We ran r2SCAN meta-GGA on monoclinic Rh2Nb4Ta5 (C2/m) and found that its interband ε2 at 0.5 eV is 121, its interband ε2 at 0.75 eV is 85, its interband ε2 at 1 eV is 66, its interband ε2 at 1.25 eV is 52, its interband ε2 at 1.5 eV is 41 and its interband ε2 at 2 eV is 28.
When Mn5Si3-type Y5Si3 is calculated with r2SCAN meta-GGA, the interband ε2 at 3 eV is 12 and the interband ε2 at 5 eV is 8.5.
We ran r2SCAN meta-GGA on tetragonal Zr5SiSb2 (I4/mcm) and found that its interband ε2 at 3 eV is 13 and its interband ε2 at 5 eV is 11.
When monoclinic ZnAuCa3 (C2/m) is calculated with r2SCAN meta-GGA, the interband ε2 at 3 eV is 2.7 and the interband ε2 at 5 eV is 3.6.
When hexagonal Ga2Au2ZrLa (P-6m2) is calculated with r2SCAN meta-GGA, the interband ε2 at 0.5 eV is 28, the interband ε2 at 0.75 eV is 13, the interband ε2 at 1 eV is 26, the interband ε2 at 1.25 eV is 26, the interband ε2 at 1.5 eV is 22 and the interband ε2 at 2 eV is 17.
When tetragonal ZnRh3Ti2 (P4/mmm) is calculated with r2SCAN meta-GGA, the interband ε2 at 0.5 eV is 61, the interband ε2 at 0.75 eV is 33, the interband ε2 at 1 eV is 26, the interband ε2 at 1.25 eV is 25, the interband ε2 at 1.5 eV is 22 and the interband ε2 at 2 eV is 17.
When orthorhombic In2Au4Pd (Cmmm) is calculated with r2SCAN meta-GGA, the interband ε2 at 3 eV is 9.3 and the interband ε2 at 5 eV is 4.9.
When tetragonal GaPtPdTi (I-4m2) is calculated with r2SCAN meta-GGA, the interband ε2 at 3 eV is 17 and the interband ε2 at 5 eV is 10.
When BaMg4Pd2 (P42/mnm) is calculated with r2SCAN meta-GGA, the interband ε2 at 3 eV is 7.4 and the interband ε2 at 5 eV is 2.6.
We ran r2SCAN meta-GGA on orthorhombic SnCu2S3 (Cmc2_1) and found that its interband ε2 at 3 eV is 5.3 and its interband ε2 at 5 eV is 9.8.
When orthorhombic SnGaMgS4 (Imma) is calculated with r2SCAN meta-GGA, the interband ε2 at 3 eV is 3.9 and the interband ε2 at 5 eV is 7.5.
We ran r²SCAN+rVV10 on Sr3Zn2Sb4 (C2/m) and found that its interband ε2 at 3 eV is 16 and its interband ε2 at 5 eV is 7.4.
We ran r²SCAN+rVV10 on rhombohedral PtBa2Ge (R3m) and found that its interband ε2 at 0.5 eV is 34, its interband ε2 at 0.75 eV is 22, its interband ε2 at 1 eV is 27, its interband ε2 at 1.25 eV is 25, its interband ε2 at 1.5 eV is 18 and its interband ε2 at 2 eV is 6.7.
When monoclinic ZrNiSe2 (P2/m) is calculated with r2SCAN meta-GGA, the interband ε2 at 0.5 eV is 23, the interband ε2 at 0.75 eV is 25, the interband ε2 at 1 eV is 24, the interband ε2 at 1.25 eV is 23, the interband ε2 at 1.5 eV is 17 and the interband ε2 at 2 eV is 14.
When monoclinic Ga8Pd2Rh (C2/m) is calculated with r2SCAN meta-GGA, the interband ε2 at 0.5 eV is 62, the interband ε2 at 0.75 eV is 55, the interband ε2 at 1 eV is 43, the interband ε2 at 1.25 eV is 39, the interband ε2 at 1.5 eV is 33 and the interband ε2 at 2 eV is 22.
We ran r²SCAN+rVV10 on tetragonal Bi2NiLa (P4/nmm) and found that its interband ε2 at 0.5 eV is 92, its interband ε2 at 0.75 eV is 38, its interband ε2 at 1 eV is 22, its interband ε2 at 1.25 eV is 13, its interband ε2 at 1.5 eV is 11 and its interband ε2 at 2 eV is 15.
When orthorhombic NiGe2P3 (Imm2) is calculated with r2SCAN meta-GGA, the interband ε2 at 3 eV is 17 and the interband ε2 at 5 eV is 11.
We ran r2SCAN meta-GGA on tetragonal Al2Pd9Sc (P4/mmm) and found that its interband ε2 at 3 eV is 12 and its interband ε2 at 5 eV is 6.1.
We ran r²SCAN+U+rVV10 on cubic NiRb2Br6 (Fm-3m) and found that its interband ε2 at 3 eV is 2.1 and its interband ε2 at 5 eV is 0.69.
When orthorhombic AuPt3Y4 (Pmm2) is calculated with r2SCAN meta-GGA, the interband ε2 at 3 eV is 11 and the interband ε2 at 5 eV is 7.4.
When Mn2FeGa (Fm-3m) is calculated with r2SCAN meta-GGA, the interband ε2 at 0.5 eV is 73, the interband ε2 at 0.75 eV is 43, the interband ε2 at 1 eV is 42, the interband ε2 at 1.25 eV is 33, the interband ε2 at 1.5 eV is 23 and the interband ε2 at 2 eV is 17.
When NiIr2Zn8 (Immm) is calculated with r2SCAN meta-GGA, the interband ε2 at 0.5 eV is 75, the interband ε2 at 0.75 eV is 45, the interband ε2 at 1 eV is 31, the interband ε2 at 1.25 eV is 23, the interband ε2 at 1.5 eV is 25 and the interband ε2 at 2 eV is 20.
When tetragonal Cu4Sr2GeSi3 (P-4m2) is calculated with r2SCAN meta-GGA, the interband ε2 at 0.5 eV is 47, the interband ε2 at 0.75 eV is 26, the interband ε2 at 1 eV is 17, the interband ε2 at 1.25 eV is 20, the interband ε2 at 1.5 eV is 15 and the interband ε2 at 2 eV is 7.9.
When hexagonal Hf6BAs2 (P-62m) is calculated with r2SCAN meta-GGA, the interband ε2 at 0.5 eV is 36, the interband ε2 at 0.75 eV is 29, the interband ε2 at 1 eV is 22, the interband ε2 at 1.25 eV is 24, the interband ε2 at 1.5 eV is 29 and the interband ε2 at 2 eV is 27.
We ran r2SCAN meta-GGA on tetragonal CdPd (P4/mmm) and found that its interband ε2 at 3 eV is 6.9 and its interband ε2 at 5 eV is 5.4.
When BaAg6Sn6 (Immm) is calculated with r2SCAN meta-GGA, the interband ε2 at 3 eV is 13 and the interband ε2 at 5 eV is 3.8.
When rhombohedral Sn2Au3Y2 (R-3m) is calculated with r2SCAN meta-GGA, the interband ε2 at 3 eV is 12 and the interband ε2 at 5 eV is 6.9.
When cubic Ni4CrSc (F-43m) is calculated with r2SCAN meta-GGA, the interband ε2 at 3 eV is 11 and the interband ε2 at 5 eV is 7.3.
When tetragonal Ga5In3Sr2 (P-4m2) is calculated with r2SCAN meta-GGA, the interband ε2 at 0.5 eV is 52, the interband ε2 at 0.75 eV is 36, the interband ε2 at 1 eV is 27, the interband ε2 at 1.25 eV is 26, the interband ε2 at 1.5 eV is 28 and the interband ε2 at 2 eV is 25.
When rhombohedral PdY2Te (R3m) is calculated with r²SCAN+rVV10, the interband ε2 at 3 eV is 11 and the interband ε2 at 5 eV is 10.
We ran r2SCAN meta-GGA on rhombohedral ScB9N (R-3m) and found that its interband ε2 at 0.5 eV is 9.0, its interband ε2 at 0.75 eV is 14, its interband ε2 at 1 eV is 12, its interband ε2 at 1.25 eV is 8.9, its interband ε2 at 1.5 eV is 5.8 and its interband ε2 at 2 eV is 2.0.
When tetragonal Al8Pd4Sr (I4/mmm) is calculated with r2SCAN meta-GGA, the interband ε2 at 3 eV is 16 and the interband ε2 at 5 eV is 6.4.